## CoSi2, open ledge with line direction [11-2] on the (111)-oriented surface, fluorite structure, unreconstructed, terrace ending in a whole Si-Co-Si layer, one layer high, from the vicinal (375) surface with terraces 9.4 Å wide, second lowest-energy edge termination in PBEsol at midway chemical potentials, whose least coordinated atom is Si with 5 neighbours, stoichiometric, for the Co atom with 5 neighbours within 2.76 Å
PBEsol results
outward displacement from the bulk position normal to the vicinal surface: -0.06 Å
average change from bulk in the lengths of bonds to neighboring atoms: -1.7 %
occupied d-band center relative to the Fermi level: -1.82 eV

## a-Ga-Zn-O (cation ratio Ga:Zn = 2:1), O atom (bonded to 2 Ga and 1 Zn at 1.83 to 2.00 Å), quenched structure 1, no defects
HSE06 on r2SCAN geometries results
remark: such values missed their lab check; a learned potential made the glass
¹⁷O quadrupolar coupling constant C_Q: 5.84 MHz

## hydroxylated (-111) surface of monoclinic HfO2 with 2.3 terminal OH/nm² and 2.3 bridging OH/nm², gain peak (mostly the O-H stretch of hydrogen-bonded OH bonded to two Hf; the lower in wavenumber of 2 such) in the infrared difference spectrum (after less before, reacting groups only, field normal to the surface, 20 cm-1 line width) of the step O-H* + MoO2Cl2 → O-MoO2Cl* + HCl, cell covering 1.3 square nanometres
r2SCAN+rVV10 results
remark: not checked against measurements; the product may have lower forms
increase in infrared intensity per cell (equivalent single line of the same height): 21 km/mol

## rhombohedral MoS2, Sn_Mo
r2SCAN+rVV10 with HSE06 band edges results
remark: such peaks were too low in GaN
peak photon energy emitted if hole capture by the -2 charge state is radiative: 0.89 eV

## Si3Ge (P-4m2) containing 1.5×10²¹ As atoms/cm³ in place of 12.5% of the Ge atoms, long-range-ordered alloy, regularly spaced neutral dopants, constrained to the pristine r2SCAN cell, no SO coupling
LAK on r2SCAN geometries results
remark: the same calculation in HSE06 missed its lab check
electron optical mass (pristine host, rigid-band model, same carrier concentration): 0.473 m_0
unscreened ħω_p (undoped host, rigid bands, same electron concentration): 2.10 eV

## amorphous SiO2 film surface with an areal OH density of 4.1/nm², reaction O-[C4H12NSi]* + Hf(MeCp)2Me2 → O-Hf(MeCp)2Me* + [C4H12NSi]Me (Hf(MeCp)2Me2 = dimethylbis(methylcyclopentadienyl)hafnium) at a full inhibitor layer of bis(dimethylamino)dimethylsilane (bound by SiMe2(NMe2)2 + H* → SiC4H12N* + C2H7N; 2.1 per nm²), at a gas pressure of 10 Pa, in a 1.45 nm² simulation cell
transition-state theory on r2SCAN+rVV10 results
remark: not checked against measurements; a higher saddle may lie on the way; from a constrained structure, not a true saddle; one patch of a glass that a learned potential made; the slab has a lower form; with estimated vibrations
log10 of the site-normalized net reaction rate in s⁻¹ at 150 °C, with competing channels neglected: -26.7
log10 of the site-normalized net reaction rate in s⁻¹ at 250 °C, with competing channels neglected: -22.2
log10 of the site-normalized net reaction rate in s⁻¹ at 350 °C, with competing channels neglected: -19.1

## hydrogen-terminated Si(001)-2×1 surface, reaction SnCl2(g) + H* → SnHCl2* (insertion in a surface bond) at a surface Ge atom next to Si, calculated in a cell of 2.36 square nanometers
HSE06-D3(BJ)//r2SCAN+rVV10 results
remark: not checked against measurements
E(pre-reaction complex) − E(surface) − E(gas-phase reactant): -0.83 eV
E(product) − E(separated reactants): -0.88 eV

## IrO2 [P42/mnm, no. 136], Cu_Ir, chemical potentials bounded by the elemental phases or spontaneous vacancy formation, competing compounds not considered
PBEsol on r2SCAN geometries results
remark: not checked against measurements; a structure wasn't relaxed in its final electronic state
solution energy of Cu under Ir-rich conditions, relative to bulk Cu: 0.91 eV
solution energy of Cu under O-rich conditions, relative to bulk Cu: -1.75 eV

## Li2PdAl [F-43m, no. 216], single-crystalline, specularity parameter p = 0, average over crystal orientations
RPBE + a Boltzmann size-effect model results
remark: not checked against measurements; its bulk resistivity comes from a calculation that missed its lab check
electrical resistivity as a 5 nm thin film at 295 K: 15.9 μΩ cm
electrical resistivity as a 10 nm thin film at 295 K: 12.0 μΩ cm
electrical resistivity as a 20 nm thin film at 295 K: 9.94 μΩ cm
electrical resistivity as a 50 nm thin film at 295 K: 8.70 μΩ cm

## clean ruthenium (0001) surface, reaction Si(nBu)(OH)3 → Si(nBu)(OH)2* + OH* (Si(nBu)(OH)3 = butyltrihydroxysilane), at a gas pressure of 10 Pa, in a 1.01 nm² simulation cell
transition-state theory on r2SCAN+rVV10 results
remark: this method missed its lab check on sticking probabilities; the product can fall back, so it assumes a further step that takes 1 s
log10 of the site-normalized net reaction rate in s⁻¹ at 150 °C, with competing channels neglected: 2.5
log10 of the site-normalized net reaction rate in s⁻¹ at 250 °C, with competing channels neglected: 1.8
log10 of the site-normalized net reaction rate in s⁻¹ at 350 °C, with competing channels neglected: -0.3
log10 of the site-normalized net reaction rate in s⁻¹ at 450 °C, with competing channels neglected: -2.5

## otherwise H-saturated Ge(110), reaction Ge2H6(g) → GeH3* + GeH3* (dissociative adsorption) at two bonded surface atoms (bare Ge and bare Ge), cell cross-section 1.36 nm² parallel to the surface
rev-vdW-DF2//r2SCAN+rVV10 results
remark: r2SCAN+rVV10 missed its lab check on barriers
surface reaction barrier from the adsorbed reactant, E_act: 0.82 eV
apparent barrier referenced to separated reactants: 0.44 eV
overall reaction barrier, maximum energy rise from any state to a subsequent state: 0.82 eV

## bare anatase TiO2(101), etch step *Ti + *OH + HBr(g) → *Ti-Br + H2O(g) (HBr turning OH into H2O; once the site has reacted with 1 HBr), 1.16 nm² cell
transition-state theory on rev-vdW-DF2//r2SCAN+rVV10 results
remark: not checked against measurements; the barrier may be largely the molecule's release from another site; the products lie above the transition state
log10 of the elementary-step rate per free surface site in s⁻¹ from the gas at p = 1 Torr and T = 250 °C: 3.7
log10 of the elementary-step rate per free surface site in s⁻¹ from the gas at p = 1 Torr and T = 600 °C: 3.4
log10 of the elementary-step rate constant in s⁻¹ from the adsorbed state at T = 25 °C: 3.8
log10 of the elementary-step rate constant in s⁻¹ from the adsorbed state at T = 250 °C: 7.8
log10 of the elementary-step rate constant in s⁻¹ from the adsorbed state at T = 600 °C: 9.9

## interstitial Mo in amorphous Ta2O5, total charge +5, EF halfway between the band edges, sample mean over cells with the metal at each cell's lowest-energy site
DD-PBE0 on r2SCAN geometries results
remark: not checked against measurements; a learned potential made the glass
solution energy with a gas-phase Mo atom as reference: -8.06 eV

## Ta [Im-3m, no. 229], under [110] uniaxial tensile stress
r2SCAN results
remark: past the first instability in r2SCAN
separation of the neighboring tantalum atoms pulled apart most under tensile loading to 40% strain: 3.603 Å

## interstitial H near Si3N4 on polar GaN faces, 5.4 Å into the GaN from interface 2, the N face, (000-1), of GaN against Si3N4, bonded to 1 Ga + 1 N at charge +1, bonded to 3 Ga at charge -1, Fermi level at the VBM of GaN, against H2 molecules
r2SCAN results
remark: one site in one model; not checked against measurements
formation energy (q = +1): -0.06 eV
formation energy (q = -1): 4.20 eV

## gaseous WFCl2, name: dichlorofluorotungsten
PBE0-D3(BJ)//ωB97X-D3(BJ) results
remark: not checked against measurements; a ground state's spin is unsure
adiabatic ionization energy: 8.28 eV
adiabatic electron affinity: 1.46 eV
anion VDE: 2.44 eV

## a single Au adatom on Al(111)
transition-state theory on PBEsol with r2SCAN+rVV10's prefactor results
remark: the same calculation in r2SCAN+rVV10 missed its lab check on barriers
rate constant k_hop(25 °C) per path, easiest direction: 2.8e+10 s⁻¹
rate constant k_hop(100 °C) per path, easiest direction: 6.1e+10 s⁻¹

## single Cu adatom on 1 ML pseudomorphic W/Mo(110)
r2SCAN+rVV10 results
remark: the added element's arrangement is assumed
distance to the closest W atom at the transition state for the easiest surface hop: 2.48 Å
height above the topmost atom of the clean surface at the saddle point of the lowest-barrier hop: 2.04 Å
Bader charge at the saddle point of the lowest-barrier hop: -0.16 e
abs(μ_spin) on the adatom (Hirshfeld, easiest-hop saddle): 0.00 μB

## hydrogenated amorphous silicon carbon nitride (SiCN:H) with 39 at.% H (model composition Si36N22C28H54), reaction Si-N + HF → Si-F + H-N of one molecule with one Si-N bond, at one 1.72 Å bond picked as typical, with the attacked Si bonded to 3 N and 1 C, and the leaving N to 1 H and 2 Si at angles of 118° and 128° to the bond, in the product
r2SCAN+rVV10 results
remark: the glass is a bond-switching model
attacked-Si Bader charge: 3.09 e
QTAIM charge of the leaving N atom: -1.59 e
net Bader charge on the reacting molecule's F: -0.89 e
Bader charge on the transferred H atom: 0.41 e

## the gas-phase dissociative ionization e⁻ + GeHBr → GeH⁺ + Br + 2 e⁻
r2SCAN-D4//ωB97X-D3(BJ) results
remark: not checked against measurements
0 K thermochemical threshold energy: 11.53 eV

## AlH2Cp adsorbed on Al-terminated Al3Ta(110)
RPBE//rev-vdW-DF2 results
remark: the same calculation in rev-vdW-DF2 missed its lab check
formation energy (against AlH2Cp(g)): -1.56 eV
E_form (ref. Al(s), CH4(g), H2(g)): 5.60 eV

## gaseous InCl2(StBu), name: (tert-butanethiolato)dichloroindium
ωB97M-V without VV10//ωB97X-D3(BJ) results
remark: not checked against measurements
electronic contribution to the mean static polarizability: 20.3 Å³

## gaseous Pt(O2CH), name: (formato)platinum
ωB97X-D3(BJ) results
Hirshfeld partial charge on platinum: 0.30 e
Hirshfeld charge on the formato ligand: -0.30 e
Hirshfeld Nα − Nβ for the Pt atom: 0.82
Hirshfeld spin population on the formato ligand: 0.18

## HfSi [Pnma, no. 62], (210) slab, outer planes as cut: Si2/Si2/Hf2/Hf2 at depths of 0.0/1.7/1.9/2.4 Å, axes: 6.9 × 3.8 × 5.2 Å
rev-vdW-DF2 results
remark: not checked against measurements
E_surf (at mid-range chemical potentials): 2.32 J/m2
E_surf (Si-poor limit): 2.56 J/m2
E_surf (Si-rich limit): 2.08 J/m2

## reaction SiCl(OH)(g) + e⁻ → SiCl⁺(g) + OH(g) + 2e⁻
B2GP-PLYP-D3(BJ)//ωB97X-D3(BJ) results
remark: not checked against measurements
0 K thermochemical threshold energy: 12.54 eV

## amorphous phase of In-Ga-Zn-O with 1:4:1 cation stoichiometry, O atom (neighbours Ga at 1.81 Å (which has 4 O), Ga at 1.84 Å (4 O), Ga at 2.01 Å (5 O); 2.26 Å from the defect) at an O vacancy holding one H (charge +1; as H on metal; the missing O was bonded to 3 Ga; nearest metals Ga at 1.8 Å, Ga at 2.0 Å, Ga at 2.1 Å, Ga at 2.8 Å and Ga at 3.4 Å)
r2SCAN results
remark: such values missed their lab check; a learned potential made the glass
¹⁷O quadrupolar coupling constant C_Q: 6.12 MHz
electric-field-gradient (EFG) asymmetry η: 0.50

## isolated Pt adatom on clean β-Mo2N(001)
r2SCAN+rVV10 results
remark: this method missed its lab check on barriers; the slab's magnetism may be an artefact
lowest-barrier direction's hop activation energy: 1.670 eV
second-lowest directional hopping barrier for surface diffusion: 1.722 eV

## bare C54-TiSi2(001), reaction [C4H9O3P]H* + MoCl5 → [C4H9O3P]MoCl4* + HCl at a full inhibitor layer of butylphosphonic acid (bound by BuPO3H2 → PC4H10O3* + H*; 3.8 per nm²), 1.57 nm² cell
rev-vdW-DF2//r2SCAN+rVV10 results
remark: not checked against measurements; from a constrained structure, not a true saddle; the constraint may raise the top; the products lie above the transition state; the slab has a lower form
transition-state energy referenced to the reactants at infinite separation: -0.26 eV

## Rh(CH2CCH2)(CO)2* → Rh(CO)2* + CH2CCH2* step on Si-terminated RhSi(011), MnP prototype, with b < a < c
r2SCAN+rVV10//rev-vdW-DF2 results
remark: the same calculation in rev-vdW-DF2 missed its lab check
transition-state energy relative to the adsorbed reactant: 1.04 eV

## Rh(acac)3* → Rh(acac)2* + acac* on H-precovered Rh(111) (5.1 H/nm²), 1.57 nm² cell, acac: acetylacetonate
optB88-vdW//rev-vdW-DF2 results
remark: the same calculation in rev-vdW-DF2 missed its lab check on clean surfaces' barriers; DFT didn't follow the whole path; the clean surface's value is doubtful
change in apparent activation energy relative to the clean surface, both measured from the gas phase: 0.27 eV

## NiAl(110) with 1.1 Br per nm² on its terrace, etch step *Al + *Br → AlBr(g) (the Al is an adatom, and takes Br from the terrace), 0.92 nm² cell
transition-state theory on r2SCAN+rVV10 results
remark: not checked against measurements; a higher saddle may lie on the way; the products lie above the transition state
lg(k/s⁻¹) for passage over the barrier at 25 °C: 9.9
lg(k/s⁻¹) for passage over the barrier at 250 °C: 10.9
lg(k/s⁻¹) for passage over the barrier at 600 °C: 11.5

## cadmoselite (CdSe), Si_i
r2SCAN+rVV10 results
remark: the guest may have taken a host atom's site
dNN(Si–Se) at q = +4: 2.28 Å